DFT results

Formula & Space group & Functional & Calculated E$_{g}$^dir [eV] \\
\hline
Sn$_{2}$GeSiO$_{8}$ & Pm, monoclinic & HSE06@PBE & 3.344 \\